crystal  space group  system  method  remark  result
the reaction MoO2I2* → MoO2I* + I* on Mo(110)  -  -  RPBE//rev-vdW-DF2  this method puts whole depositions too far uphill; a bond is so stretched that an adsorbate may be little more than its pieces  reaction energy (each species adsorbed separately) -0.38 eV
Mg_Rh in RhAl(110) (Al/Rh-terminated, site depth 2.3 Å)  -  -  RPBE on rescaled rev-vdW-DF2 geometries  the same calculation in rev-vdW-DF2 missed its lab check on pure metals  substitution energy (Mg taken from solid Mg, Rh returned to solid Rh) 1.99 eV; segregation energy (from the like site 4.3 Å deep, negative if this site is favored) -0.68 eV
GaN  P63mc  wurtzite structure, in compression along [2-1-10], other stresses relaxed  r2SCAN  past the peak, where the crystal may have given way; past the first instability in r2SCAN  transverse strain (perpendicular to the load and to [0001], at 28% compressive strain) 9.1 %
acac adsorbed on Ru(10-15)  -  acac: acetylacetonate  r2SCAN+rVV10//rev-vdW-DF2  the same calculation in rev-vdW-DF2 missed its lab check  formation energy (against CH4(g), H2O(g) and H2(g)) 3.26 eV
hexagonal BN  -  phosphorus on the nitrogen site (PN)  r2SCAN+rVV10  -  distance from the P atom to its nearest neighbour, B (charge +1) 1.82 Å; displacement of the P atom from the lattice site (charge +1) 1.01 Å; distance from the P atom to its nearest neighbour, B (charge 0) 1.81 Å; displacement of the P atom from the lattice site (charge 0) 0.94 Å; distance from the P atom to its nearest neighbour, B (charge -1) 1.82 Å; displacement of the P atom from the lattice site (charge -1) 1.14 Å
diffusion of the Ti self-interstitial along the (101) twin boundary in C54 TiSi2  -  axis convention a < b < c (shortest to longest)  r2SCAN  not checked against measurements; may depend on the cell's width  migration barrier (along [-101]) 0.97 eV
amorphous InGaZnO_x (In/Ga/Zn molar ratio 5/1/6)  -  O atom (bonded to 3 In and 1 Zn at 2.06 to 2.24 Å), pristine, quenched model 4  r2SCAN  such values missed their lab check; a learned potential made the glass  quadrupole coupling C_Q of ¹⁷O 2.31 MHz; field-gradient asymmetry η 0.63
As_2O≡Ga• centre near the interface of Al2O3 on cation-terminated In0.5Ga0.5As(001)  -  0.5 Å into the In0.5Ga0.5As from interface 2, the lower cation-terminated (001) face of In0.5Ga0.5As against Al2O3, total charge 0, reaction: Ga-H + H′2 → Ga-H′ + HH′  r2SCAN+rVV10 + transition-state theory with a kT/h prefactor  one path at one site in one model; the reactants have a lower arrangement; not checked against measurements  log10 of the zero-point-corrected forward rate per second (at 125 °C) 9.8; log10 of the zero-point-corrected forward rate per second (at 400 °C) 11.3
alpha-Al2O3  R-3c, No. 167  tin on the aluminum site (SnAl), charge -1, atom: O with 3 Al at 1.79 to 1.89 Å, 1 Sn at 2.16 Å and 1 O at 2.29 Å, 2.2 Å from the defect  HSE06 ΔSCF on r2SCAN geometries  such values missed their lab check  core-level O 1s binding-energy shift (relative to the perfect crystal) -1.42 eV
Ti-terminated rock-salt TiN(111) / bcc W(110) junction  -  ordered bottom → top, 9:10 lateral supercell, strained ≤0.9%, close-packed directions in parallel  PBEsol  the same calculation in r2SCAN missed its lab check; an idealized interface  work of adhesion (between the lower TiN and the upper W) 5.62 J/m²
monoclinic (P21/c) ZrO2 with Sn on 18.8% of the cation sites  -  stress-free, one quasi-random Zr26Sn6O64 cell  r2SCAN  not checked against measurements  mean optical permittivity 4.75
metal-ferroelectric-metal stack of (001)-oriented Pca2_1 Hf0.5Zr0.5O2 and Co-terminated CoSi2(001) at zero bias  -  thickness 8 cation planes, ordered alloy, CoSi2 (fluorite structure) strained to the film, abrupt single-domain model, P relative to cubic fluorite  r2SCAN+rVV10  this method missed its lab check; the electrode is strained by up to 5.1%; includes any change in the interface's bonding  change in the electron barrier on polarization switching (pointing away from the electrode minus toward it) -1.18 eV; change in the electron barrier on polarization switching (pointing away from the electrode minus toward it, scaled to a thick film) -0.90 eV; effective screening length -0.073 Å